Simulation summary

| compound | system | theory | remark | reciprocal of the direction-averaged inverse hole effective mass [m_e] |
|---|---|---|---|---|
| α-BiFeO3 | [1-100]–[0001] shear strain: +2.25% | r2SCAN | doubtful | 1.336 |